Simulation summary

[revTPSS] rhombohedral VTaCSi in R3m, #160: DOS within ~0.2 eV of E_F = 0.885 states/eV per atom, average Fermi velocity = 3.499 10⁵ m/s
[PET-OMAD-S (machine-learned potential)] rhombohedral ordered GaP₀.₄As₀.₆ in R3m, #160, -1.5% equibiaxial strain in (0001): strain energy = 5.022 meV per atom, mean in-plane stress (negative in compression) = -2.525 GPa